DFT results

formula  space group  case  method  remark  result
Zr8Co2N  No. 12  uniaxial [010] strain of -1.2%  r2SCAN  -  E_strain 1.368 meV per atom; uniaxial stress (+ tensile, − compressive) -1.952 GPa
MgBe3Se4  No. 215  (001) in-plane biaxial strain of +3%, no out-of-plane cell relaxation  PET-OMat-S (machine-learned potential)  -  E_strain 15.10 meV per atom; mean in-plane stress σ_∥ (positive = tensile) 3.864 GPa
ordered PtGeTe0.5Se0.5  No. 4  uniaxial [010] strain of +1%  PET-OMAD-S (machine-learned potential)  -  E_strain 1.078 meV per atom; uniaxial stress (+ tensile, − compressive) 1.788 GPa
NbMoPt6  No. 123  (001) in-plane biaxial strain of -1.5%, no out-of-plane cell relaxation  PET-OMat-S (machine-learned potential)  -  E_strain 12.79 meV per atom; mean in-plane stress σ_∥ (positive = tensile) -9.062 GPa
TiAl2  No. 141  (001) in-plane biaxial strain of +3%, no out-of-plane cell relaxation  PET-OMAD-S (machine-learned potential)  -  E_strain 20.56 meV per atom; mean in-plane stress σ_∥ (positive = tensile) 6.546 GPa
Nb5Te4  No. 87  +3% axial strain along [001] at fixed cross-section  r2SCAN  doubtful  E_strain 3.573 meV per atom
cubic SrTiO3  Pm-3m  +1.5% shear strain between [001] and [110]  LDA  -  E_strain 0.959 meV per atom; stress in shear 1.778 GPa
ordered Ba0.5Sr0.5ZrAs2O8  No. 12  +3.6% [010]/[001] shear strain  PBEsol  -  E_strain 1.725 meV per atom; stress in shear 0.991 GPa
Pd5Au2Cu  No. 139  uniaxial [100] strain of +2.25%  SevenNet-0 (machine-learned potential)  -  E_strain 1.917 meV per atom; uniaxial stress (+ tensile, − compressive) 1.577 GPa
eta-AuSn4  No. 68  +4.5% [010]/[001] shear strain  MACE-MPA-0 (machine-learned potential)  -  E_strain -0.419 meV per atom; stress in shear -0.038 GPa
ordered Mg2Sc3Hf0.5Zr0.5  No. 139  biaxial ε_∥ = -2%, (001) plane  r2SCAN  doubtful  E_strain 3.038 meV per atom
NaAgZnSnS4  No. 82  biaxial ε_∥ = +3%, (100) plane  PET-OMAD-S (machine-learned potential)  -  E_strain 4.985 meV per atom; mean in-plane stress σ_∥ (positive = tensile) 1.114 GPa